Computed values

When orthorhombic La$_2$Zn$_5$Si in Cmcm is calculated with r2SCAN meta-GGA, the unscreened Drude plasma frequency ħω_p is 2.82 eV, the smallest principal value of unscreened ħω_p is 2.28 eV, the position of the lowest plasmon resonance is 13.10 eV, the −ε′/ε″ (633 nm) is 0.01, the solar-weighted absorptance of an optically thick sample is 43 % and the visible transmittance T$_{vis}$ at a film thickness of 10 nm is 21 %.